First-principles data

Crystal	Space group	System	Method	Result
Mg2BeZnS4	R3m	on the lattice of Mg2BeCdS4	PBEsol	mean distance to the nearest neighbour 2.325 Å; mean distance from the Zn site to its 4 nearest neighbours 2.371 Å
Ti3Zn2Ga	No. 164	on the lattice of Sc3Zn2Ga	r2SCAN	mean distance to the nearest neighbour 2.837 Å; mean distance from the Ti site to its first shell of neighbours 3.032 Å
Ni2AgGa2	No. 164	on the lattice of Pt2AgGa2	r2SCAN	mean distance to the nearest neighbour 2.600 Å; mean distance from the Ni site to its 8 nearest neighbours 2.644 Å
SrZnSi	No. 194	on the lattice of BaZnSi	PBEsol	mean distance to the nearest neighbour 2.811 Å; mean distance from the Sr site to its 12 nearest neighbours 3.467 Å
TaNbCo3Ag	No. 160	on the lattice of TaNbCo3Cu	r2SCAN	mean distance to the nearest neighbour 2.478 Å; mean distance from the Ag site to its 6 nearest neighbours 2.355 Å
WO2	No. 225	+1% biaxial strain in the (001) plane, other dimensions held	r2SCAN	mean distance to the nearest neighbour 2.137 Å; shortest distance from W to its first shell of neighbours 2.137 Å; longest distance from W to its first shell of neighbours 2.137 Å
BaSnO2	No. 59	-	HSE06	mean distance to the nearest neighbour 2.147 Å; lattice constant a 4.003 Å; lattice constant b 6.394 Å; lattice constant c 7.718 Å; mean distance from the Ba site to its 6 nearest neighbours 2.709 Å
NaLuO2	No. 160	on the lattice of NaScO2	HSE06	mean distance to the nearest neighbour 2.230 Å; mean distance from the Lu site to its 6 nearest neighbours 2.186 Å
CdZnTe2	Pmm2	+2% biaxial strain in the (001) plane, other dimensions held	HSE06	mean distance to the nearest neighbour 2.766 Å; shortest distance from Te to its first shell of neighbours 2.721 Å; longest distance from Te to its first shell of neighbours 2.859 Å
IrNi2MgB	No. 123	on the lattice of IrNi2InB	r2SCAN	mean distance to the nearest neighbour 2.147 Å; mean distance from the Mg site to its 12 nearest neighbours 2.815 Å
Li3H3I2ClBr3	No. 8	+1% biaxial strain in the (001) plane, other dimensions held	r2SCAN	mean distance to the nearest neighbour 2.006 Å; shortest distance from Br to its first shell of neighbours 2.433 Å; longest distance from Br to its first shell of neighbours 2.794 Å
GeSn	No. 187	on the lattice of SiSn	r2SCAN	mean distance to the nearest neighbour 2.517 Å; mean distance from the Ge site to its 4 nearest neighbours 2.558 Å
Ga7P5Sb2	R3m	on the lattice of In7P5Sb2	r2SCAN	mean distance to the nearest neighbour 2.560 Å; mean distance from the Ga site to its 4 nearest neighbours 2.641 Å
PtNiAgAl3	P4mm	on the lattice of PtNiCuAl3	r2SCAN	mean distance to the nearest neighbour 2.530 Å; mean distance from the Ag site to its 14 nearest neighbours 2.802 Å
TiS2	R3m	on the lattice of TiSe2	r2SCAN+D3(BJ)	mean distance to the nearest neighbour 2.488 Å; mean distance from the S site to its 3 nearest neighbours 2.489 Å
MgHg4S4Se	No. 160	+1.6% biaxial strain in the (0001) plane, other dimensions held	r2SCAN	mean distance to the nearest neighbour 2.569 Å; shortest distance from Mg to its first shell of neighbours 2.471 Å; longest distance from Mg to its first shell of neighbours 2.590 Å